When HfNBr [No. 59] is calculated with rev-vdW-DF2, the net magnetic moment is 0.00 μB per atom.
When the (131) surface of Y6N5 [No. 12] is calculated with r²SCAN (remark: on (131), next to Y), the barrier to splitting adsorbed H2 in r2SCAN is 0.18 eV, the barrier to splitting gaseous H2 in r2SCAN is 0.08 eV, the energy of H2's fragments side by side in r2SCAN is -1.56 eV and the transition-state energy for splitting H2 in r2SCAN is 0.08 eV.
We ran HSE06 on CaAgCl3 [No. 161] and found that its calculated least direct gap is 4.28 eV.
When the (111) surface of Ni3Ga2GeSi3 [No. 64] (treated as non-magnetic) is calculated with r²SCAN (remark: perhaps lowered by a distortion), the surface energy is 1.08 J/m².
When Ta2Sn2C [No. 164] is calculated with r²SCAN, the density is 10.68 g/cm³, the energy above competing phases is 198 meV/atom, the cohesive energy is 6.23 eV/atom and the states at Fermi level is 0.46 per eV per atom.
We ran r²SCAN on the (011) surface of NaB13C2 [No. 74] and found that its surface energy is 3.13 J/m².
We ran r²SCAN on HfW2C3 [No. 194] and found that its net magnetic moment is 0.00 μB per atom.
We ran r²SCAN on BaPtIn2 [No. 63] and found that its net magnetic moment is 0.00 μB per atom.
We ran r²SCAN on an isolated Cu impurity in HfW2C2 [No. 166] and found that its heat of solution of Cu is 2.08 eV, its heat of solution of Cu at saturation is 2.08 eV, its change of volume by one atom of Cu is -0.2 Å³ and its excess of the heat at saturation over that from the element is 0.00 eV.
We ran r²SCAN on the (213) surface of TiVAl2 [No. 139] and found that its surface energy is 1.98 J/m².
We ran r²SCAN+rVV10 on MnHf3Se7 [No. 12] and found that its elongation of the equilibrium shape is 1.04, its flatness of the equilibrium shape is 2.27, its share of the equilibrium shape on its main form of face is 44 %, its mean surface energy of the equilibrium shape is 0.50 J/m², its formation energy of a 5 nm particle is -1.310 eV per atom and its sphericity of the equilibrium shape is 0.81.
We ran r²SCAN on NaY3SiS7 [No. 173] and found that its density is 3.66 g/cm³, its energy above competing phases is 60 meV/atom and its cohesive energy is 5.09 eV/atom. Measurements on NaY3SiS7 (P63) find a density of 3.821 g/cm³ (hexagonal, single crystal, calculated from cell, X-ray).
We ran r²SCAN on the (010) surface of YNiSi3 [Cmmm] (remark: on (010), next to Si) and found that its energy of H2's fragments side by side in r2SCAN is -1.53 eV.
When RbGaSe3 [No. 12] is calculated with r²SCAN+rVV10, the volume is 30.8 Å³ per atom.
When YBi2Cu3O3Se3 [No. 59] is calculated with r²SCAN, the formation energy is -1.21 eV per atom.
When Ca5Mo2Re6O32 [No. 2] is calculated with r²SCAN, the mean surface energy of the equilibrium shape is 0.32 J/m², the share of the equilibrium shape on its main form of face is 34 %, the flatness of the equilibrium shape is 1.42, the elongation of the equilibrium shape is 1.15, the sphericity of the equilibrium shape is 0.87 and the formation energy of a 5 nm particle is -2.235 eV per atom.
When the (001) surface of ordered K0.5Na1.5BaO2 [No. 11] is calculated with r²SCAN+rVV10, the semilocal ionisation energy is 1.98 eV and the semilocal electron affinity is -1.12 eV.
We ran r²SCAN on the (121) surface of SrTaO3 [No. 62] and found that its surface energy is 1.33 J/m².
We ran r²SCAN on Ti10Ge5N18 [No. 8] and found that its density is 5.12 g/cm³, its energy above competing phases is 68 meV/atom, its cohesive energy is 5.81 eV/atom and its states at Fermi level is 0.19 per eV per atom.
When Cs2Zr9Ru12Al5Sb2 [No. 115] is calculated with r²SCAN, the volume is 21.9 Å³ per atom.
When BeSiSb2 [No. 122] is calculated with r²SCAN+rVV10, the density is 4.79 g/cm³, the energy above competing phases is 39 meV/atom and the cohesive energy is 3.53 eV/atom.
When Ba2AgBr3 [No. 11] is calculated with r²SCAN+rVV10, the volume is 34.1 Å³ per atom.
We ran r²SCAN on the (221) surface of YFe4P2 [P42/mnm] and found that its surface energy is 1.64 J/m².
When the (110) surface of Li3Al3Sb4 [No. 111] is calculated with r²SCAN+rVV10, the ionization potential is 4.23 eV.